the gas-phase DI channel e⁻ + MoBr2(CO)4 → 2e⁻ + MoBr(CO)4⁺ + Br was studied in r²SCAN-D4//ωB97X-D3(BJ) (remark: not checked against measurements; a ground state's spin is unsure), where its thermochemical threshold at 0 K equals 10.52 eV.
Reacted RuO4 (split into O3Ru (on Ni and Si) and O (on Si)) on bare Pnma-NiSi(010) (shortest cell edge along b) (adsorbed at a surface density of 0.89 × 10¹⁴ per cm²) was studied in r²SCAN on r²SCAN+rVV10 geometries (remark: the thin slab distorts; the surface is metastable, as it has a lower form; other products may be lower), where its post-adsorption work function φ equals 5.41 eV.